According to r2SCAN+rVV10 with PBEsol's Born charges and ε∞, rs-CaO (16-f.u. supercell, 1 Ca replaced with Be) (monodomain R3m crystal, stress-free lattice, a ≤ b ≤ c in the pseudocubic frame, fixed-strain values at 0 K) (remark: not checked against measurements) has a c-axis large-signal dielectric constant κ for a ±1 MV/cm field swing of 13.3, an electric polarisation induced by a 1 MV/cm field in the less polarisable sense of the c axis of 1.09 μC cm⁻², a volumetric energy density stored at a c-axis bias of 1 MV/cm of the stiffer polarity of 0.54 J/cm³, an induced dipole moment per unit volume at 1 MV/cm along +c or −c, whichever is dielectrically softer of 1.09 μC cm⁻² and a W$_{st}$ at 1 MV/cm (field along the softer of ±c) of 0.55 J/cm³. At the DFT-PBEsol level, Cd-doped BaZrO$_3$ perovskite (1 Cd replacing Ba per 8 f.u.) (no residual stress, S.G. Pm, a ≤ b ≤ c in the pseudocubic frame, single domain at 0 K under constant strain) (remark: not checked against measurements; the cell is polar, so this may be a frozen ferroelectric's response) shows an ε$_r$ along a between E = −1 and +1 MV/cm of 43.7, a P$_a$(1 MV/cm) − P$_a$(0) of 3.78 μC cm⁻² and an energy stored per unit volume at 1 MV/cm in the a direction of 1.88 J/cm³.